When AuLiAg₆Pt₄ (space group I4/mmm, #139) is calculated with hybrid DFT (HSE06) (remark: without LO-TO splitting), the highest-frequency Γ mode without LO–TO splitting is 298 cm-1.
We ran HSEsol on Ru₃TaGe₂ (space group P4/mmm, #123) and found that its lowest optical phonon frequency at Γ (imaginary shown as negative) is 73.29 cm-1.
We ran DFT (r2SCAN) on AlGa₃Ca₂ (space group Cm, #8) and found that its electron-phonon coupling strength λ is 0.315 and its electronic mean free path at T = 300 K is 10.06 nm.
When Hf2PbSiO8 (space group Cmm2) is calculated with LDA+U, the volume is 11.4 Å³/atom.
When Pd₂Mo (space group Cmcm, #63) is calculated with DFT (r2SCAN), the electron-phonon coupling strength λ is 0.288 and the electronic mean free path at T = 300 K is 8.289 nm.
We ran hybrid DFT (HSE06) on AgK₂Sb (space group Cmcm, #63) ([100] axis strained uniaxially by -1.5%) and found that its computed minimum direct band gap is 1.948 eV, its strain energy Es is 0.960 meV atom⁻¹ and its applied uniaxial stress (σ > 0 for tension) is -0.572 GPa.
When AlAu₂Ca (space group R3̄m, #166) is calculated with DFT-PBEsol, the orientationally averaged ρλ figure of merit is 10.26 10⁻¹⁶ Ω m², the (ρλ)_ab is 8.662 10⁻¹⁶ Ω m², the ρ × λ parallel to the c axis is 16.25 10⁻¹⁶ Ω m², the Poisson's ratio (Hill) is 0.299, the longitudinal acoustic velocity (polycrystalline average) is 3.304 km/s and the vt (polycrystal) is 1.770 km/s.
When GaSb (gallium(III) antimonide) (space group R3̄m, #166) ([0001] axis strained uniaxially by -1%) is calculated with HSE12s, the computed minimum direct band gap is 0.909 eV. Experiment gives unstrained GaSb (F-43m) a band gap of 0.67 eV (298 K).
When Sn₄MgSe₅ (space group R3̄m, #166) ((0001) plane strained biaxially by +0.5%) is calculated with PET-OMat-S (machine-learned potential), the lowest optical phonon frequency at Γ (imaginary shown as negative) is 21.48 cm-1.
When GaCdInF₆ (space group P312, #149) ((0001) plane strained biaxially by +2.4%) is calculated with DFT-PBEsol, the strain energy Es is 5.400 meV atom⁻¹ and the average in-plane stress (σxx + σyy)/2 (tensile > 0) is 2.165 GPa.
When NaKRbSb (space group P6₃mc, #186) is calculated with DFT-PBEsol, the computed minimum direct band gap is 0.391 eV.
When Al2SbBi (space group I-42d) is calculated with DFT (r2SCAN), the E_form is -0.13 eV/atom.